Computed values

Be diffusion along the coincidence interface of Rh(111) with O-terminated α-quartz SiO2(0001), 13:4 supercell match, relative rotation 13.9°, with the strain (-1.5% and -1.5%) applied to SiO2 by RPBE (remark: the same calculation in r2SCAN missed its lab check; an idealized interface) → excess energy of Be on a substitutional site over the most favorable Be configuration there 1.13 eV, excess energy of interstitial or interstitialcy Be over the most favorable Be state there 0.00 eV